Computed values

- Hf₂Se₅ (P2₁/m): r2SCAN+rVV10 formation energy -1.33 eV per atom
- CuAl₂SiTe₆ (P2₁): r2SCAN+rVV10 formation energy -0.29 eV per atom